Calculated properties

cubic TaNaO<sub>3</sub> (Pm-3m, No. 221)
functional: HSE06
calculated band gap E<sub>g</sub>: 3.72 eV
measured: TaNaO3 (perovskite, Pnma): band gap = 4.0 eV (approximate)